Computed values

When orthorhombic BiCu3InSn3 (space group Pmm2) (at p = 3 GPa) is calculated with r2SCAN, the volume is 21.7 A^3/atom. We ran PET-OMat-S (machine-learned potential) on trigonal Cd3SSe5Sn3 (space group P3m1) and found that its volume is 33.2 A^3/atom.